Simulation summary

[DFT-LDA] Ti2Ni2Ga(100) (P4/mbm), film thickness 10.0 Å: vacuum work function = 3.80 eV
[vdW-DF2] Ta2NbAsP2 (Amm2), (110) surface, 9.5 Å film: vacuum work function = 4.78 eV
[DFT (PBEsol)] Pd4In3Al(110) (P4/mmm), film thickness 4.4 Å: vacuum work function = 4.57 eV
[HSEsol] Zr3N (R-3c), (11-20) surface, 14.0 Å film: vacuum work function = 3.09 eV
[r2SCAN+SOC] Ti2Rh3, (001) surface slab, thickness ~8 Å, Ni replacing the outermost Rh atoms: vacuum work function = 4.98 eV
[DFT (PBEsol)] ZrRhAs(010) (Pnma), film thickness 7.8 Å: vacuum work function = 4.28 eV
[MS-PBEl] Sr2LaTe3, (11-20) surface slab, t_film ≈ 9 Å, surface ∥ parent {110}_cubic (remark: doubtful): vacuum work function = 2.62 eV
[r2SCAN+SOC] Ru5Pt4(100) (I4/mmm), film thickness 8.1 Å: vacuum work function = 4.63 eV
[TASK] LiScAuAl(110) (F-43m), film thickness 9.0 Å: vacuum work function = 2.63 eV
[DFT (PBEsol)] NbPd2, (010) surface slab, thickness ~10 Å, Ag replacing the outermost Pd atoms: vacuum work function = 4.37 eV
[TASK] Zr3Rh2PdAl3(10-10) (P-62m), film thickness 6.2 Å: vacuum work function = 3.28 eV
[DFT (PBEsol)] Hf2PtAu, (001) surface slab, about 13 Å thick, orientation given in the ordered crystal's axes, with scandium in place of the outermost hafnium: vacuum work function = 2.92 eV